{"compound": "MgB2O4", "space_group": "Pccn", "method": "r²SCAN", "rigidity modulus [GPa]": 67, "tensile modulus [GPa]": 172}
{"compound": "Zn2Al2PN5", "space_group": "Cc", "method": "r²SCAN+rVV10", "mass density [g/cm^3]": 4.60, "ΔE vs. competing phases [meV atom⁻¹]": 13, "cohesive energy per atom [eV per atom]": 4.86}
{"compound": "CrSnS2", "space_group": "P2/c", "method": "r²SCAN", "net magnetic moment μ [Bohr magnetons per atom]": 0.00}
{"compound": "AlVO4", "space_group": "P2/c", "method": "r²SCAN", "formation energy [eV per atom]": -2.79}
{"compound": "NaIn3", "space_group": "C2/m", "method": "r²SCAN", "formation energy [eV per atom]": -0.21}
{"compound": "ordered Rb0.25K0.75Si (110) surface", "space_group": "P-43n", "method": "r²SCAN", "surface formation energy [J m-2]": 0.30}
{"compound": "CsCuHfS3", "space_group": "Pnma", "method": "r²SCAN", "formation energy [eV per atom]": -1.48}
{"compound": "GaP3N6", "space_group": "Fdd2", "method": "r²SCAN+rVV10", "calculated minimum direct band gap [eV]": 3.65}
{"compound": "BaGe2As2", "space_group": "P42mc", "method": "G0W0 with the Wannier-Mott model (from r²SCAN)", "remark": "with the binding by the Wannier-Mott model", "lowest zero-momentum exciton energy E_X (G0W0/BSE) [eV]": 1.06}
{"compound": "Sr2GaSnN3", "space_group": "P2_1/c", "method": "r²SCAN", "mass density [g/cm^3]": 5.86, "cohesive energy per atom [eV per atom]": 4.08}
{"compound": "Cu3SiTe", "space_group": "Cmcm", "method": "r²SCAN+rVV10", "net magnetic moment μ [Bohr magnetons per atom]": 0.00}
{"compound": "VTe4 (110) surface", "space_group": "P4/mcc", "method": "r²SCAN+rVV10", "surface formation energy [J m-2]": 0.27}